Crystal, Space group, Method, Result
PtPb4, P4/nbm, r2SCAN, mean Bader charge (Pt) -0.99 e; mean Bader charge (Pb) 0.25 e
NaPbMnO4 (sodium lead manganese oxide), Imma, r2SCAN+U, mean Bader charge (Na) 0.88 e; mean Bader charge (Pb) 2.07 e; mean Bader charge (Mn) 1.81 e; mean Bader charge (O) -1.19 e